Calculated properties

[RPBE] In dangling bond (back-bonded to two P and one O) near the HfO2/In-terminated InP(001) interface, 0.9 Å into the InP from interface 2, the lower cation-terminated (001) face of InP against HfO2, total charge 0, reaction: In• + H2 → In-H + H (remark: one path at one site in one model; the released atom ends up bonded, not free; not checked against measurements): saddle-point energy relative to the neutral dangling bond and H2 at infinite separation = 2.10 eV, FS energy referenced to the separated reactants, neutral dangling bond and gas-phase H2 = 1.71 eV, reaction energy from isolated reactants to isolated products = 2.34 eV